amorphous-phase AlF3, reaction Al* + 3 F* + CH4(g) → Al vacancy + AlF2(CH3)(g) + HF(g) at a top Al atom (originally bonded to 5 F), periodic surface cell, 1.39 nm² in area
functional: ωB97M-V//r2SCAN+rVV10
remark: r2SCAN+rVV10 missed its lab check on which materials etch; one site of one small amorphous model
overall reaction energy, normalised to the number of atoms removed: 5.89 eV